With PBEsol, we obtain for hexagonal AlMo2WC2 (P6_3/mmc) a calculated band-gap energy of 0.00 eV.
Calculations on YAuAgAl (Imm2) with HISS yield a density of states within about 0.4 eV of the Fermi energy of 0.300 states/eV per atom.
Calculations on tetragonal ZrYN2 (P4/mmm) with MACE-MPA-0 (machine-learned potential) yield a formation enthalpy of -1.72 eV atom⁻¹.
With r²SCAN, we obtain for monoclinic SnPb5S2Te4 (Pm) (-1.2% equibiaxial strain in (100)) a lattice parameter a of 7.828 angstrom, a b-axis length of 4.424 angstrom, a c-axis lattice parameter of 11.00 angstrom, a ρ_calc of 7.537 g/cm^3, a mean NN distance of 2.991 angstrom and a minimum first-shell distance around Pb of 2.877 angstrom.